| Crystal | Symmetry | Case | Functional | Result |
|---|---|---|---|---|
| rhombohedral Ag₂CuMg₄ | No. 166 | - | rev-vdW-DF2 | N(E) within ~0.2 eV of EF 0.325 states/eV per atom |
| cubic AlMgSrZn | No. 216 | under an applied pressure of 1.5 GPa | HSE06 | N(E) within ~0.2 eV of EF 0.280 states/eV per atom; mean Fermi speed 10.19 10⁵ m/s |
| orthorhombic Ni₆TiZn | No. 65 | - | r2SCAN | N(E) within ~0.2 eV of EF 1.222 states/eV per atom |
| Zn2GaAl2 | I4/mmm | - | HSE06 | N(E) within ~0.2 eV of EF 0.274 states/eV per atom |
| cubic CaLi₂ | No. 227 | using the CaAl₂ cell parameters | HSE12s | N(E) within ~0.2 eV of EF 0.685 states/eV per atom |
| VMoO2 | R-3m | - | AM05 | N(E) within ~0.2 eV of EF 0.623 states/eV per atom; mean Fermi speed 3.541 10⁵ m/s |
| Ti6AgSn2 | P-62m | - | HSEsol | N(E) within ~0.2 eV of EF 0.656 states/eV per atom |
| rhombohedral CuNi₂PdSc₄ | No. 166 | under biaxial strain of +0.5% in the (101̄0) plane | r2SCAN | N(E) within ~0.2 eV of EF 0.621 states/eV per atom; strain energy Es 0.493 meV atom⁻¹; average in-plane stress (tensile positive) 0.896 GPa |